First-principles data

DFT-PBEsol gives polar orthorhombic (Pca21) Hf$_{0.5}$Zr$_{0.5}$O$_2$ with Gd on 6.25% of the cation sites and compensating vacancies on 1.56% of the O sites (film orientation (111), biaxial strain +1%, one Hf$_{15}$Zr$_{15}$Gd$_2$O$_{63}$ SQS, switching path: uniform, via tetragonal) (remark: the same calculation in r2SCAN+rVV10 missed its lab check; the tetragonal structure is distorted; real films switch at far lower fields) a homogeneous-switching coercive field from the path's steepest slope, forward of 10.8 MV/cm and an intrinsic coercive field from the maximum slope of the switching path, backward of 7.8 MV/cm.
DFT-PBEsol gives Pca2₁ ZrO$_2$ with La on 6.25% and Ta on 6.25% of the cation sites (zero stress, single Zr$_{28}$La$_2$Ta$_2$O$_{64}$ SQS, homogeneous polarization switching via Pbcm, O ions crossing the cation planes) (remark: the same calculation in r2SCAN+rVV10 missed its lab check; real films switch at far lower fields) a homogeneous-switching coercive field from the path's steepest slope, forward of 14.5 MV/cm and an intrinsic coercive field from the maximum slope of the switching path, backward of 14.3 MV/cm.
DFT (LDA) gives polar orthorhombic (Pca21) Hf$_{0.5}$Zr$_{0.5}$O$_2$ with Ga on 6.25% of the cation sites and compensating vacancies on 1.56% of the O sites (film orientation (111), biaxial strain -1%, one Hf$_{15}$Zr$_{15}$Ga$_2$O$_{63}$ SQS, switching path: uniform, via tetragonal) (remark: the same calculation in r2SCAN+rVV10 missed its lab check; the tetragonal structure is distorted; real films switch at far lower fields) a homogeneous-switching coercive field from the path's steepest slope, forward of 12.2 MV/cm and an intrinsic coercive field from the maximum slope of the switching path, backward of 6.4 MV/cm.
DFT-PBEsol predicts that Sc-doped wurtzite GaN with Sc on 8.33% of cation sites (biaxially strained (-2%) (0001) film, single Ga$_{44}$Sc$_4$N$_{48}$ SQS, coherent polarization reversal through the layered hexagonal phase) (remark: the same calculation in r2SCAN+rVV10 missed its lab check; real films switch at far lower fields) has a homogeneous-switching coercive field from the path's steepest slope, forward of 47.4 MV/cm and an intrinsic coercive field from the maximum slope of the switching path, backward of 47.0 MV/cm.
DFT (LDA) predicts that w-Al$_{0.75}$Sc$_{0.25}$N with Mg at 6.25% of the metal sites and charge-balancing vacancies at 2.08% of the N sites (σ = 0, Al$_{33}$Sc$_{12}$Mg$_3$N$_{47}$ SQS (one configuration), homogeneous P reversal, wurtzite → h-BN-like → inverted wurtzite) (remark: the same calculation in r2SCAN+rVV10 missed its lab check; real films switch at far lower fields) has a homogeneous-switching coercive field from the path's steepest slope, forward of 11.3 MV/cm and an intrinsic coercive field from the maximum slope of the switching path, backward of 8.4 MV/cm.
DFT (LDA) gives polar o-ZrO$_2$ with 6.25% of the cations replaced by Ge (Zr$_{30}$Ge$_2$O$_{64}$ SQS (one configuration), (001) film strained biaxially by -3%, collective polarization reversal with role reversal of polar and spacer layers) (remark: the same calculation in r2SCAN+rVV10 missed its lab check; real films switch at far lower fields) a homogeneous-switching coercive field from the path's steepest slope, forward of 9.4 MV/cm and an intrinsic coercive field from the maximum slope of the switching path, backward of 9.4 MV/cm.
DFT-PBEsol predicts that polar orthorhombic (Pca21) ZrO2 with Ge on 3.12% of the cation sites and uncompensated vacancies on 3.12% of the O sites (stress-free, one quasi-random Zr31GeO62 cell, uniform polarization reversal through the tetragonal structure) (remark: the same calculation in r2SCAN+rVV10 missed its lab check; real films switch at far lower fields) has a homogeneous-switching coercive field from the path's steepest slope, forward of 8.7 MV/cm and an intrinsic coercive field from the maximum slope of the switching path, backward of 6.6 MV/cm.
DFT (LDA) gives polar orthorhombic (Pca21) Hf0.5Zr0.5O2 with W on 12.5% of the cation sites and compensating vacancies on 6.25% of the cation sites (stress-free, one quasi-random Zr14Hf12W4O64 cell, uniform polarization reversal through the tetragonal structure) (remark: the same calculation in r2SCAN+rVV10 missed its lab check; the polar phase is strongly distorted; the tetragonal structure is distorted; real films switch at far lower fields) a homogeneous-switching coercive field from the path's steepest slope, forward of 24.3 MV/cm and an intrinsic coercive field from the maximum slope of the switching path, backward of 19.8 MV/cm.
r2SCAN+rVV10 gives polar orthorhombic (Pca21) ZrO$_2$ with Mg on 3.12% of the cation sites and compensating vacancies on 1.56% of the O sites (Zr$_{31}$MgO$_{63}$ SQS (one configuration), (111) film strained biaxially by +2%, collective polarization reversal with role reversal of polar and spacer layers) (remark: this method missed its lab check; real films switch at far lower fields) a homogeneous-switching coercive field from the path's steepest slope, forward of 6.3 MV/cm and an intrinsic coercive field from the maximum slope of the switching path, backward of 5.3 MV/cm.
r2SCAN+rVV10 predicts that polar orthorhombic (Pca2_1) ZrO$_2$, Gd on 6.25% of cation sites, Ge on 3.12% of cation sites, compensating O vacancies on 1.56% of O sites (zero stress, single Zr$_{29}$Gd$_2$GeO$_{63}$ SQS, homogeneous polarization switching via Pbcm, O ions crossing the cation planes) (remark: this method missed its lab check; real films switch at far lower fields) has a homogeneous-switching coercive field from the path's steepest slope, forward of 17.7 MV/cm and an intrinsic coercive field from the maximum slope of the switching path, backward of 15.4 MV/cm.
DFT (LDA) predicts that Pca2₁ ZrO$_2$ with Gd on 6.25% and Ta on 6.25% of the cation sites (zero stress, single Zr$_{28}$Gd$_2$Ta$_2$O$_{64}$ SQS, homogeneous polarization switching via Pbcm, O ions crossing the cation planes) (remark: the same calculation in r2SCAN+rVV10 missed its lab check; real films switch at far lower fields) has a homogeneous-switching coercive field from the path's steepest slope, forward of 14.5 MV/cm and an intrinsic coercive field from the maximum slope of the switching path, backward of 14.8 MV/cm.
DFT (LDA) predicts that La,F-codoped polar orthorhombic HfO$_2$ (Pca2₁) with La on 12.5% of cation sites and F on 6.25% of anion sites (zero stress, single Hf$_{28}$La$_4$O$_{60}$F$_4$ SQS cell, homogeneous polarization switching with polar and spacer layers interchanged) (remark: the same calculation in r2SCAN+rVV10 missed its lab check; another path to the same state is lower; real films switch at far lower fields) has a homogeneous-switching coercive field from the path's steepest slope, forward of 19.3 MV/cm and an intrinsic coercive field from the maximum slope of the switching path, backward of 15.1 MV/cm.
DFT-PBEsol predicts that Dy-doped wurtzite AlN with Dy on 8.33% of cation sites (σ = 0, Al$_{44}$Dy$_4$N$_{48}$ SQS (one configuration), homogeneous P reversal, wurtzite → h-BN-like → inverted wurtzite) (remark: the same calculation in r2SCAN+rVV10 missed its lab check; real films switch at far lower fields) has a homogeneous-switching coercive field from the path's steepest slope, forward of 24.5 MV/cm and an intrinsic coercive field from the maximum slope of the switching path, backward of 24.8 MV/cm.
DFT-PBEsol predicts that polar orthorhombic (Pca21) ZrO2 with Sr on 3.12% of the cation sites and compensating vacancies on 1.56% of the O sites ((111) film at 0% biaxial strain, one quasi-random Zr31SrO63 cell, uniform polarization reversal with the polar and spacer layers swapping roles) (remark: the same calculation in r2SCAN+rVV10 missed its lab check; real films switch at far lower fields) has a homogeneous-switching coercive field from the path's steepest slope, forward of 8.8 MV/cm and an intrinsic coercive field from the maximum slope of the switching path, backward of 7.3 MV/cm.
DFT-r2SCAN gives polar orthorhombic (Pca21) ZrO2 with Sn on 3.12% of the cation sites and uncompensated vacancies on 1.56% of the O sites (stress-free, one quasi-random Zr31SnO63 cell, uniform polarization reversal with the polar and spacer layers swapping roles) (remark: the same calculation in r2SCAN+rVV10 missed its lab check; real films switch at far lower fields) a homogeneous-switching coercive field from the path's steepest slope, forward of 9.1 MV/cm and an intrinsic coercive field from the maximum slope of the switching path, backward of 7.4 MV/cm.
r2SCAN+rVV10 gives polar orthorhombic (Pca21) Hf0.5Zr0.5O2 with Co on 3.12% of the cation sites and compensating vacancies on 1.56% of the O sites (stress-free, one quasi-random Zr16Hf15CoO63 cell, uniform polarization reversal with the polar and spacer layers swapping roles) (remark: this method missed its lab check; real films switch at far lower fields) a homogeneous-switching coercive field from the path's steepest slope, forward of 11.6 MV/cm and an intrinsic coercive field from the maximum slope of the switching path, backward of 10.3 MV/cm.